First-principles data

non-crystalline InGaZnO4, reaction Zn-O + H2O → Zn-OH + H-O of one molecule with one Zn-O bond, at one 1.97 Å bond picked for a low transition state, with the attacked Zn bonded to 4 O, and the leaving O to 2 Zn and 2 In at angles of 84°, 113° and 166° to the bond, at the transition state / r2SCAN+rVV10 (remark: a learned potential made the glass; other bonds change too; the attacked bond doesn't fully break) / Bader charge of the attacked Zn 1.32 e / Bader charge of the leaving O -1.30 e / Bader charge of the molecule's O -1.29 e / Bader charge of the transferred H 0.63 e